[rVV10] C12H16NiO2S8 (space group P-1): calculated band gap = 0.56 eV
[HSE06 hybrid DFT] In4GaAs3Sb2 (space group Imm2), +2.25% isotropic strain within the (010) plane: calculated band gap = 0.00 eV
[DFT-LDA] CsCl-type TlBr (space group Pm-3m): calculated band gap = 1.36 eV [expt.: band gap 2.68 eV (CsCl type, indirect)]
[rVV10] CCl3F3Ge (space group C2/m), uniaxial [100] strain of +1%: calculated band gap = 4.09 eV
[r2SCAN meta-GGA] TaW3Mo4Ru4Pt4 (space group Immm), -4.5% isotropic strain within the (001) plane: calculated band gap = 0.00 eV
[r2SCAN+D3(BJ)] Sb2Ga2SSe5 (space group Cm), uniaxial [001] strain of +1.5%: calculated band gap = 0.39 eV
[r2SCAN meta-GGA] Ba3As2S8 (space group P-3m1), +1.5% isotropic strain within the (0001) plane: calculated band gap = 1.65 eV
[HSE06 hybrid DFT] Pb2STe (space group R3m): calculated band gap = 0.96 eV
[CAM-B3LYP] MgHg2S3 (space group Cc): calculated band gap = 4.18 eV
[B1WC] Na2Ta2Se3S (space group P3m1), -1% isotropic strain within the (0001) plane: calculated band gap = 1.14 eV
[HSE06 hybrid DFT] MnNi5 (space group P-62m), -1.5% isotropic strain within the (0001) plane: calculated band gap = 0.00 eV
[MN12-SX] K3NaAg2SbBi (space group Pm), 48% unlike-species pairs, Pm ordering (remark: doubtful: a label or description may not fit the structure that was computed): calculated band gap = 1.34 eV